Simulation summary

1. PdSSe in P3m1, nanosheet, 1 layer: r2SCAN-L (remark: doubtful) valence band maximum below the vacuum level 5.6 eV
2. MgP$_2$Pd$_5$Y in P4/mmm: r2SCAN elastic constant C$_{33}$ 211.0 GPa, elastic constant C$_{44}$ 71.80 GPa, Poisson's ratio from the Hill-averaged bulk and shear moduli 0.327, longitudinal wave speed c$_L$ in a polycrystal 5.189 km/s, polycrystalline transverse sound velocity 2.634 km/s, Debye temperature (elastic) 350.2 K
3. HfNi$_2$Te$_3$(001) slab in C2/m, 21.3 Å film: r2SCAN+rVV10 calculated bandgap energy 0.0 eV
4. Cs$_4$HITe(100) slab in I4mm, 11.3 Å film: r2SCAN γ$_{surf}$ 0.2 J m-2
5. MoTa$_3$, film, in (001) orientation,, about 11 Å thick ({332} on the underlying cubic axes), with Nb for the outermost Ta: HSE06 DOS near E$_F$ (about ±0.2 eV) 0.685 states/eV per atom
6. Ag$_2$O$_4$SiZn(100) slab in I$\bar{4}$, 9.9 Å film: HSE06 valence band maximum below the vacuum level 7.1 eV
7. Al$_3$PSb$_2$ in Pm, neutral Sb vacancy (site 1 of 4), 48-atom cell: r2SCAN calculated max. energy gap near E$_F$ 0.532 eV, calculated gap between the highest occupied and lowest unoccupied levels 0.000 eV
8. Mn$_2$Pd$_4$SbSn in R$\bar{3}$m, Co at the Mn position, 1 in 8: PBEsol+DMFT largest local d moment surviving at long times in the paramagnet 3.974 μB, largest instantaneous d-electron local moment 4.050 μB
9. RhCo5Ni2 in Pmmn, (100) surface, 8.1 Å film: r2SCAN DOS near E$_F$ (about ±0.2 eV) 0.796 states/eV per atom, spin polarization ratio near the Fermi energy -69.48 %, maximum atom-resolved spin moment 2.004 μB
10. HfSnSe2Te2 in C2/m: PBEsol a 14.29 Å, length of lattice vector b 3.805 Å, cell length c 7.114 Å, theoretical density 7.029 g cm⁻³, avg. NN distance r$_{NN}$ 2.774 Å, interaxial angle β in the conventional cell 119.8 degrees
11. Pd$_2$SbTe$_3$ in P$\bar{3}$: LAK DOS near E$_F$ (about ±0.4 eV) 0.434 states/eV per atom
12. Cl$_6$Li$_2$Te in P$\bar{3}$1m, neutral Cl vacancy, 27-atom cell: HSE12 (remark: doubtful) calculated max. energy gap near E$_F$ 1.945 eV